DFT results

* Sc₂GaAl₃N₆ (Cm, No. 8): DFT (PBE) (remark: doubtful: it includes the strain energy of another functional's geometry) energy of mixing from GaAlN2 and ScAlN2 in the R3m structure 14.31 meV/atom